DFT results

r²SCAN+rVV10 predicts that a substrate-free film of 7 cation layers cut parallel to (0001) from a wurtzite-type ZnO crystal (P63mc) (2×2 cell, with 2 × (OH⁻ added on the positive face and H⁺ added on the negative face), doped with 1 Ga for Zn and 1 N for O per 36 Å² cell, dopants in the outermost cation layer at the polarization's positive face) (remark: not checked against measurements) has a solution energy (taking up β-Ga2O3 and NH3 and giving off wurtzite ZnO and H2O) of 1.199 eV per Ga.
r²SCAN predicts that the Ga–P complex ($\mathrm{Ga_{i}}$–$\mathrm{P_{N}}$) in wurtzite gallium(III) nitride (net spin 1 μB at charge +2 and 0 μB at charge +1) (remark: one charge is never the lowest (negative U); such values missed their lab check) has a relaxation energy (charge +2, from the geometry of charge +1) of 0.80 eV, a Huang Rhys factor (charge +2, from the geometry of charge +1) of 44, an effective phonon energy (charge +2, along the +2/+1 configuration coordinate) of 16 meV, a relaxation energy (charge +1, from the geometry of charge +2) of 0.77 eV, a Huang Rhys factor (charge +1, from the geometry of charge +2) of 33 and an effective phonon energy (charge +1, along the +2/+1 configuration coordinate) of 20 meV.
ωB97M-V//ωB97X-D3(BJ) gives the gas-phase ligand exchange Pt(acac)2 + SiH(CH3)3 → PtH(acac) + Si(CH3)3(OC(CH3)(CHC(CH3)(O))) (acac: acetylacetonate) a Eckart tunneling factor at the highest transition state (100 °C) of 1, a Eckart tunneling factor at the highest transition state (200 °C) of 1, a Eckart tunneling factor at the highest transition state (300 °C) of 1 and a Eckart tunneling factor at the highest transition state (400 °C) of 1.
HSE06 on r²SCAN geometries gives an O atom (bonded to 4 In; to 3 In without the defect; 3.19 Å from the defect) at an O vacancy holding two H (charge 0; as two H on metals; the missing O was bonded to 3 In; nearest metals In at 1.8 Å, In at 2.3 Å, In at 2.4 Å, In at 3.1 Å and In at 3.3 Å) in amorphous In-Zn oxide (In:Zn = 5:1) (remark: such values missed their lab check; a learned potential made the glass) a quadrupole coupling C_Q of ¹⁷O of 2.75 MHz.